We ran DFT (r2SCAN) on Hf2ZrTiSi4 (Pm) (+1.6% biaxial strain in the (010) plane, other dimensions held) and found that its average nearest-neighbor distance is 2.579 Å, its shortest Si nearest-neighbour distance is 2.447 Å and its first-shell Si bond distance (max.) is 2.954 Å.

When CrN (Fm-3m) (on the lattice of NbN) is calculated with DFT-PBEsol, the average nearest-neighbor distance is 2.189 Å and the average Cr-site bond length (6 nearest neighbors) is 2.189 Å.

When kesterite-type SnZnCu2Se4 (+3.38% shear strain between [110] and [001]) is calculated with DFT-PBE, the average nearest-neighbor distance is 2.463 Å, the shortest Se nearest-neighbour distance is 2.429 Å and the first-shell Se bond distance (max.) is 2.638 Å.

We ran DFT-PBE on AlB4N4P (R3m) (+1.5% biaxial strain in the (0001) plane, other dimensions held) and found that its average nearest-neighbor distance is 1.642 Å, its shortest P nearest-neighbour distance is 1.840 Å and its first-shell P bond distance (max.) is 1.973 Å.

When VO (I4/mmm) (+5.4% shear strain between [110] and [001]) is calculated with DFT-PBE, the average nearest-neighbor distance is 2.136 Å, the shortest V nearest-neighbour distance is 2.136 Å and the first-shell V bond distance (max.) is 2.147 Å.

When Zn8Au5 (I-43m) (on the lattice of Cu5Zn8) is calculated with DFT-PBE, the average nearest-neighbor distance is 2.515 Å and the average first-shell bond length around the Au site is 2.692 Å.

We ran DFT-PBEsol on Ga2PSb (R3m) (on the lattice of In2PSb) and found that its average nearest-neighbor distance is 2.588 Å and its average Ga-site bond length (4 nearest neighbors) is 2.688 Å.

When hcp Fe (P63/mmc) (+1.12% shear strain between [1-100] and [11-20]) is calculated with DFT (LDA), the average nearest-neighbor distance is 2.354 Å, the shortest Fe nearest-neighbour distance is 2.354 Å and the first-shell Fe bond distance (max.) is 2.418 Å.

We ran DFT-PBEsol on FePt2Ni9 (P4/mmm) (+3% biaxial strain in the (110) plane, other dimensions held) and found that its average nearest-neighbor distance is 2.516 Å, its shortest Pt nearest-neighbour distance is 2.522 Å and its first-shell Pt bond distance (max.) is 2.631 Å.

When Sn3Si4Ge7 (R3m) (+1.5% biaxial strain in the (0001) plane, other dimensions held) is calculated with DFT-PBE, the average nearest-neighbor distance is 2.494 Å, the shortest Ge nearest-neighbour distance is 2.424 Å and the first-shell Ge bond distance (max.) is 2.699 Å.

We ran DFT-PBE on SnSi7 (P-43m) (+1% biaxial strain in the (001) plane, other dimensions held) and found that its average nearest-neighbor distance is 2.431 Å, its shortest Sn nearest-neighbour distance is 2.562 Å and its first-shell Sn bond distance (max.) is 2.562 Å.

We ran DFT (r2SCAN) on a sheet of WNbSe4 and found that its average nearest-neighbor distance is 2.566 Å, its thickness between the outermost atoms is 3.700 Å, its a-axis lattice constant is 3.341 Å, its b is 6.123 Å and its average Nb-site bond length (8 nearest neighbors) is 2.701 Å.

We ran DFT-PBE on MnS (P63/mmc) (+3.38% shear strain between [1-100] and [0001]) and found that its average nearest-neighbor distance is 2.497 Å, its shortest Mn nearest-neighbour distance is 2.493 Å and its first-shell Mn bond distance (max.) is 2.574 Å.

We ran DFT-PBEsol on InCu2ScO4 (C2/m) (+3% uniaxial strain along [001], other dimensions held) and found that its average nearest-neighbor distance is 1.911 Å.

When SiSn (Cm) (+3% shear strain between [100] and [010]) is calculated with DFT-PBEsol, the average nearest-neighbor distance is 2.501 Å, the shortest Sn nearest-neighbour distance is 2.532 Å and the first-shell Sn bond distance (max.) is 2.810 Å.

We ran DFT-PBEsol on Ag3Zn3Sn2 (Pmm2) (on the lattice of Ag3Cd3Sn2) and found that its average nearest-neighbor distance is 2.806 Å and its average first-shell bond length around the Zn site is 2.978 Å.

We ran DFT-PBE on Cd4Te3Se (P-43m) (+1% biaxial strain in the (111) plane, other dimensions held) and found that its average nearest-neighbor distance is 2.790 Å, its shortest Se nearest-neighbour distance is 2.740 Å and its first-shell Se bond distance (max.) is 2.746 Å.

We ran DFT-PBE on TaRuBa2O6 (P4/mmm) (+3% biaxial strain in the (001) plane, other dimensions held) and found that its average nearest-neighbor distance is 2.206 Å, its shortest Ru nearest-neighbour distance is 2.104 Å and its first-shell Ru bond distance (max.) is 2.109 Å.

We ran DFT (r2SCAN) on a sheet of GeBi2Te4 (-1% uniaxial strain along a shortest lattice vector) and found that its average nearest-neighbor distance is 3.015 Å, its thickness between the outermost atoms is 11.37 Å, its shortest Ge nearest-neighbour distance is 2.828 Å, its first-shell Ge bond distance (max.) is 2.847 Å and its in-plane lateral strain is 0.298 %.

We ran DFT-PBE on AlInCdO4 (Imma) (+3.38% shear strain between [001] and [100]) and found that its average nearest-neighbor distance is 2.020 Å, its shortest In nearest-neighbour distance is 2.155 Å and its first-shell In bond distance (max.) is 2.212 Å.

When Sn2Zn2Ti2Zr (Fmmm) (-3% biaxial strain in the (010) plane, other dimensions held) is calculated with DFT-PBE, the average nearest-neighbor distance is 2.688 Å, the shortest Ti nearest-neighbour distance is 2.714 Å and the first-shell Ti bond distance (max.) is 2.815 Å.

We ran DFT (r2SCAN) on HfNbCN (R3m) (on the lattice of HfWCN) and found that its average nearest-neighbor distance is 2.215 Å and its average Nb-site bond length (6 nearest neighbors) is 2.226 Å.

When AgNbN2 (R-3m) (on the lattice of NaNbN2) is calculated with DFT (r2SCAN), the average nearest-neighbor distance is 2.195 Å and the average Ag-site bond length (6 nearest neighbors) is 2.522 Å.

We ran DFT (r2SCAN) on Sn6CdCaS8 (P-42m) (on the lattice of CaCdZn6S8) and found that its average nearest-neighbor distance is 2.383 Å and its average Sn-site bond length (4 nearest neighbors) is 2.413 Å.